Simulation summary

We ran SevenNet-0+D3(BJ) (machine-learned potential) on MgSc2GeO6 (R3) and found that its volume is 10.7 Å³/atom.
We ran r²SCAN on Tl4As3Bi (P-43m) and found that its energy of formation is 0.11 eV/atom.
When ReRuRhGe (F-43m) is calculated with GGA-PBEsol, the energy of formation is 0.31 eV/atom.
We ran r2SCAN+D3(BJ) on gray Se (-2% biaxial strain parallel to (0001)) and found that its lattice constant a is 4.230 Å, its density is 5.008 g/cm³ and its strain normal to the (0001) plane is 0.948 %. As measured, unstrained Se (hexagonal A8, P3121) has a = 4.366, c = 4.954 Å. As measured, unstrained Se (α, blue, hexagonal, P3121) has a density of 4.79 g/cm³ (293 K).
We ran GGA-PBEsol on Ba2AgPO6 (I4/m) (remark: without LO-TO splitting) and found that its top optical phonon is 753 cm-1.
We ran GGA-PBEsol on Na3LiTe2 (P-4m2) and found that its hole mass (harmonic mean over directions) is 0.599 m_e, its shear modulus (Hill average) is 10.98 GPa, its Young's modulus (Hill average) is 28.17 GPa, its elastic constant C11 is 36.94 GPa and its elastic constant C12 is 14.12 GPa.
When MgHf2Sn (P4/mmm) is calculated with PET-OMAD-S (machine-learned potential), the energy of formation is -0.21 eV/atom.
We ran DFT-LDA on 6H-CdI2 (P3m1) and found that its lowest optical phonon at the zone centre (negative if imaginary) is 14.50 cm⁻¹.
When Sr2AgHg (Amm2) is calculated with MN15-L, the density of states within about 0.2 eV of the Fermi level is 0.723 states/eV per atom and the mean Fermi velocity is 3.951 10⁵ m/s.
We ran SCAN on A15 V3Ga and found that its energy of formation is -0.26 eV/atom.
When RbCdP (P-6m2) is calculated with HSE, the calculated smallest direct gap is 0.954 eV.
We ran GGA-PBEsol on BaEu4Cd (P4/mmm) and found that its elastic constant C13 is 14.14 GPa, its elastic constant C33 is 22.56 GPa, its elastic constant C44 is 16.91 GPa, its largest spin moment on one atom is 7.329 μB, its Poisson's ratio (Hill average) is 0.230 and its longitudinal speed of sound in a polycrystal is 2.283 km/s.